Computed values

Within one-shot HSE06 on r2SCAN+rVV10 orbitals and geometries, a free-standing (110) film of 10 cation layers cut from zinc blende (F-43m) ZnO (indexed on a 4.5 × 4.5 × 4.5 Å cell, 2×2 cell, with 6 H2O taken up on each face per 58 Å² cell) (remark: not checked against measurements; sensitive to the arrangement of H; the k-mesh can miss a band edge) is found to have an ionisation energy (mean of both faces) of 6.28 eV, an electron affinity (mean of both faces) of 3.46 eV and a calculated band gap (counting any surface states) of 2.82 eV.